formula; system; method; result
aqueous [Ce(C2O4)(H2O)7]⁺; "capped square antiprismatic, doublet, ligand bound by 2 carboxyl O; ligand, in any protonation state: oxalate"; B3LYP-D4/C-PCM with no outer waters; "d(O–H) of the most positively charged hydrogen 0.971 Å; zero-point energy correction 500.9 kJ/mol; CN of Ce 9"
Y(HSO₄)(H₂O)₈²⁺ (aq); "tricapped trigonal prismatic, singlet, ligand bound by 1 sulfuryl O, protonated at sulfuryl O; ligand, in any protonation state: sulfate"; B3LYP-D4/C-PCM with no outer waters; "d(O–H) of the most positively charged hydrogen 0.972 Å; zero-point energy correction 590.6 kJ/mol; CN of Y 9"